Y$_{3}$NiAg$_{2}$In$_{3}$ in P-62m
functional: r²SCAN
Y 4d PDOS at E$_{F}$ (states/eV/Y atom): 0.84
Ni 3d PDOS at E$_{F}$ (states/eV/Ni atom): 0.43
Ag 4d PDOS at E$_{F}$ (states/eV/Ag atom): 0.050
In 5s PDOS at E$_{F}$ (states/eV/In atom): 0.027
In 5p PDOS at E$_{F}$ (states/eV/In atom): 0.49

Ba$_{3}$SrMg$_{8}$ in R3m
functional: r²SCAN
Ba 5d PDOS at E$_{F}$ (states/eV/Ba atom): 1.77
Sr 4d PDOS at E$_{F}$ (states/eV/Sr atom): 1.46

Ba$_{4}$Cu$_{3}$O$_{6}$Se in Im-3m
functional: r²SCAN
Ba 5d PDOS at E$_{F}$ (states/eV/Ba atom): 0.013
Cu 3d PDOS at E$_{F}$ (states/eV/Cu atom): 0.36
O 2p PDOS at E$_{F}$ (states/eV/O atom): 0.14
Se 4p PDOS at E$_{F}$ (states/eV/Se atom): 0.022

Ca$_{3}$LaIn$_{2}$ in Pmc2$_{1}$
functional: r²SCAN
Ca 3d PDOS at E$_{F}$ (states/eV/Ca atom): 0.48
La 5d PDOS at E$_{F}$ (states/eV/La atom): 0.99
La 4f PDOS at E$_{F}$ (states/eV/La atom): 0.11
In 5s PDOS at E$_{F}$ (states/eV/In atom): 0.019
In 5p PDOS at E$_{F}$ (states/eV/In atom): 1.03

CaNi$_{6}$Si$_{4}$ in P-6m2
functional: r²SCAN
Ca 3d PDOS at E$_{F}$ (states/eV/Ca atom): 0.39
Ni 3d PDOS at E$_{F}$ (states/eV/Ni atom): 0.45
Si 3p PDOS at E$_{F}$ (states/eV/Si atom): 0.31

HfTi$_{2}$Co$_{4}$As$_{4}$ in Pm
functional: r²SCAN
Hf 5d PDOS at E$_{F}$ (states/eV/Hf atom): 0.26
Ti 3d PDOS at E$_{F}$ (states/eV/Ti atom): 0.67
Co 3d PDOS at E$_{F}$ (states/eV/Co atom): 0.59
As 4s PDOS at E$_{F}$ (states/eV/As atom): 0.009
As 4p PDOS at E$_{F}$ (states/eV/As atom): 0.090

Pd$_{2}$Pt$_{5}$B$_{2}$ in P-1
functional: r²SCAN
Pd 4d PDOS at E$_{F}$ (states/eV/Pd atom): 0.50
Pt 5d PDOS at E$_{F}$ (states/eV/Pt atom): 0.60
B 2p PDOS at E$_{F}$ (states/eV/B atom): 0.13

ErBe$_{13}$ in Fm-3c
functional: r²SCAN
Er 5d PDOS at E$_{F}$ (states/eV/Er atom): 0.55

BaScO$_{3}$ in Pm-3m
functional: r²SCAN
Ba 5d PDOS at E$_{F}$ (states/eV/Ba atom): 0.073
Sc 3d PDOS at E$_{F}$ (states/eV/Sc atom): 0.060
O 2p PDOS at E$_{F}$ (states/eV/O atom): 1.07

Hf3PTe3 in I4132
functional: r²SCAN
Hf 5d PDOS at E$_{F}$ (states/eV/Hf atom): 0.32
P 3p PDOS at E$_{F}$ (states/eV/P atom): 0.013
Te 5s PDOS at E$_{F}$ (states/eV/Te atom): 0.005
Te 5p PDOS at E$_{F}$ (states/eV/Te atom): 0.095

Hf$_{2}$ZrRh$_{3}$ in P-3m1
functional: r²SCAN
Hf 5d PDOS at E$_{F}$ (states/eV/Hf atom): 0.63
Zr 4d PDOS at E$_{F}$ (states/eV/Zr atom): 0.96
Rh 4d PDOS at E$_{F}$ (states/eV/Rh atom): 0.51

Y$_{2}$ScRu$_{5}$B$_{2}$ in P4/mbm
functional: r²SCAN
Y 4d PDOS at E$_{F}$ (states/eV/Y atom): 0.39
Sc 3d PDOS at E$_{F}$ (states/eV/Sc atom): 0.45
Ru 4d PDOS at E$_{F}$ (states/eV/Ru atom): 1.12
B 2p PDOS at E$_{F}$ (states/eV/B atom): 0.26